Simulation summary

crystal, symmetry, system, functional, result
NbSnS4, #164, -, PBE+D3(BJ), elastic tensor component C33 43.51 GPa; elastic tensor component C44 15.18 GPa; ν_H 0.223
Ba2ScTaO6, #123, -, PBE, elastic tensor component C33 234.7 GPa; elastic tensor component C44 85.46 GPa
Ga4PN2Sb, #121, -, PBE+D3(BJ), elastic tensor component C33 131.7 GPa; elastic tensor component C44 59.33 GPa; ν_H 0.335; empirically predicted hardness H_V 5.277 GPa; polycrystalline longitudinal elastic wave velocity v_l 5.064 km s⁻¹; transverse wave speed c_T in a polycrystalline solid 2.523 km s⁻¹
Cd2MgF6, #164, -, PBEsol, elastic tensor component C33 142.6 GPa; elastic tensor component C44 52.92 GPa; ν_H 0.381; polycrystalline longitudinal elastic wave velocity v_l 5.112 km s⁻¹; transverse wave speed c_T in a polycrystalline solid 2.244 km s⁻¹; Debye temperature from elastic constants 328.4 K
Zn2SSe, #160, -, PBE+D3, elastic tensor component C33 114.9 GPa; elastic tensor component C44 18.52 GPa; ν_H 0.340; polycrystalline longitudinal elastic wave velocity v_l 4.628 km s⁻¹; transverse wave speed c_T in a polycrystalline solid 2.279 km s⁻¹; Debye temperature from elastic constants 274.0 K
Sr2NF, #166, -, PBE, elastic tensor component C33 84.15 GPa; elastic tensor component C44 24.11 GPa; ν_H 0.251; polycrystalline longitudinal elastic wave velocity v_l 4.688 km s⁻¹; transverse wave speed c_T in a polycrystalline solid 2.704 km s⁻¹; Debye temperature from elastic constants 332.2 K
ZrSnS4, #164, on the lattice of TiSnS4, PBE+D3(BJ), elastic tensor component C33 63.68 GPa; elastic tensor component C44 15.01 GPa
Sc3C2Br, #164, -, PBEsol, elastic tensor component C33 182.1 GPa; elastic tensor component C44 53.62 GPa; ν_H 0.227; polycrystalline longitudinal elastic wave velocity v_l 6.851 km s⁻¹; transverse wave speed c_T in a polycrystalline solid 4.073 km s⁻¹; Debye temperature from elastic constants 540.2 K